First-principles data

Crystal; Symmetry; Theory; Plasma frequency ωp [eV]; Square root of the mean-square Fermi velocity [×10⁵ m/s]; Resistivity–mean free path product (ρλ) [×10⁻¹⁶ Ω m²]; Lowest plasma frequency ωp [eV]; ωp,max [eV]; ρλ product along the best axis [×10⁻¹⁶ Ω m²]
TaRuAs; Pnma; DFT (r2SCAN); 1.97; 3.26; 42.7; 1.55; 2.23; 36.3
BaNi2Bi2; C2/m; DFT (r2SCAN); 3.32; 3.75; 17.9; 2.70; 3.61; 15.0
Ca2Rh2Ga3; C2/m; DFT (r2SCAN); 3.63; 5.31; 21.2; 2.88; 4.39; 15.5
SrMg4Cu2; P4_2/mnm; DFT (r2SCAN); 5.02; 7.06; 14.8; 4.69; 5.62; 12.7
Zr3Ni4; R-3; DFT (r2SCAN); 2.57; 2.64; 20.7; 2.29; 3.06; 14.9
BiPtTe; P3m1; r²SCAN+rVV10; 5.88; 8.59; 13.3; 4.69; 6.40; 11.3
La2NiIr3Sn4; P-4m2; DFT (r2SCAN); 3.60; 4.47; 18.2; 1.94; 4.19; 13.6
Ni8RhPt2; C2/m; DFT (r2SCAN); 4.93; 3.14; 8.27; 4.80; 5.13; 7.75
Ca3Au5Zn6; Pmmn; DFT (r2SCAN); 4.64; 6.53; 16.1; 3.40; 5.65; 11.0
Ti2Pd8Zn; C2/m; DFT (r2SCAN); 3.13; 3.05; 16.8; 3.01; 3.25; 15.5
nickel diarsenide; Pbca; DFT (r2SCAN); 1.87; 3.82; 56.5; 1.69; 2.01; 48.4
La2IrCu; P4/mmm; DFT (r2SCAN); 4.80; 5.51; 12.3; 4.21; 5.06; 10.9